According to r2SCAN, TlSbF₄ [#14] has a percent change of axes for 1 percent of volume (a) of 0.06, a percent change of axes for 1 percent of volume (b) of 0.36 and a percent change of axes for 1 percent of volume (c) of 0.50.
According to r2SCAN, Mg₁₀Si₃O₁₄F₄ [#58] has a percent change of axes for 1 percent of volume (a) of 0.35, a percent change of axes for 1 percent of volume (b) of 0.33 and a percent change of axes for 1 percent of volume (c) of 0.32.